Simulation summary

compound	theory	result
Ir(111) with adsorbed CH3C(N)NC	rev-vdW-DF2	shortest bond from adsorbate C to surface Ir 2.05 Å; shortest bond from adsorbate N to surface Ir 2.02 Å; longest C-N bond length within the adsorbate 1.41 Å; C-C bond length within the adsorbate 1.49 Å; longest C-H bond length within the adsorbate 1.10 Å
CH2N adsorbed on the Al/Ir-terminated IrAl(110) surface	rev-vdW-DF2	shortest bond from adsorbate C to surface Ir 2.22 Å; shortest bond from adsorbate N to surface Al 1.87 Å; shortest bond from adsorbate N to surface Ir 2.09 Å; longest C-H bond length within the adsorbate 1.10 Å; C-N bond length within the adsorbate 1.37 Å
CH3CO adsorbed at the (011) face of IrSi with Si termination (axis convention b < a < c)	rev-vdW-DF2	shortest bond from adsorbate C to surface Ir 1.97 Å; shortest bond from adsorbate C to surface Si 2.38 Å; shortest bond from adsorbate O to surface Si 1.80 Å; longest C-H bond length within the adsorbate 1.10 Å; C-C bond length within the adsorbate 1.49 Å; C-O bond length within the adsorbate 1.31 Å